Calculated properties

## Th3Pt3Sb4 in I-43d, #220, element: Sb
r2SCAN, harmonic results
root-mean-square displacement of Sb along one axis at 298 K by r2SCAN: 0.073 Å